First-principles data

ordered ZnTe₀.₅S₀.₂₅Se₀.₂₅ (Amm2) by PBEsol -> calculated density 5.377 g/cc, mean nearest-neighbour distance 2.446 Å, length of lattice vector a 4.099 Å, lattice constant b 8.202 Å, c-axis length 11.53 Å, mean interatomic distance between sulfur and its 4 nearest neighbouring atoms 2.387 Å
Ta₂Nb₃VN₆ (tantalum niobium vanadium nitride) (P3) by r2SCAN -> calculated density 9.668 g/cc, mean nearest-neighbour distance 2.068 Å, length of lattice vector a 5.177 Å, c-axis length 5.740 Å, mean interatomic distance between tantalum and its 3 nearest neighbouring atoms 2.093 Å, mean interatomic distance between niobium and its 3 nearest neighbouring atoms 2.106 Å
In3GaAs3P (Amm2) by PBEsol -> calculated density 5.332 g/cc, mean nearest-neighbour distance 2.532 Å, length of lattice vector a 4.180 Å, lattice constant b 8.404 Å, c-axis length 11.88 Å, mean interatomic distance between phosphorus and its 4 nearest neighbouring atoms 2.528 Å
AlCrMnVO₆ (R3) by PBE -> calculated density 4.732 g/cc, mean nearest-neighbour distance 1.928 Å, length of lattice vector a 5.014 Å, c-axis length 13.58 Å, mean interatomic distance between chromium and its 6 nearest neighbouring atoms 2.002 Å, mean interatomic distance between manganese and its 6 nearest neighbouring atoms 2.096 Å
Ga₃Al₃AsP₅ (Cm) by PBEsol -> calculated density 3.477 g/cc, mean nearest-neighbour distance 2.368 Å, length of lattice vector a 16.90 Å, lattice constant b 3.886 Å, c-axis length 7.770 Å, lattice angle β of the conventional cell 103.3 deg
ordered Sn₀.₅Ge₀.₅WO₅ (Pm) by PBE -> calculated density 4.699 g/cc, mean nearest-neighbour distance 1.864 Å, length of lattice vector a 6.146 Å, lattice constant b 3.755 Å, c-axis length 11.08 Å, lattice angle β of the conventional cell 96.46 deg
BAl₃P₄ (Cc) by r2SCAN -> calculated density 2.478 g/cc, mean nearest-neighbour distance 2.174 Å, length of lattice vector a 12.88 Å, lattice constant b 7.449 Å, c-axis length 6.372 Å, lattice angle β of the conventional cell 109.0 deg
In3GaSe2S2 (Pm) by PBE+D3(BJ) -> calculated density 4.987 g/cc, mean nearest-neighbour distance 2.504 Å, length of lattice vector a 6.730 Å, lattice constant b 3.877 Å, c-axis length 8.455 Å, lattice angle β of the conventional cell 106.2 deg